Computed values

Fe6Ga2C [P4/mmm] ((100) biaxial strain, ε = -2.4%) was studied in DFT (LDA), where its magnetic moment equals 1.10 μB/atom. ordered WS0.25Se1.75 [P3m1] ((0001) biaxial strain, ε = +0.8%) was studied in PBE0@PBE, where its calculated band gap equals 1.91 eV.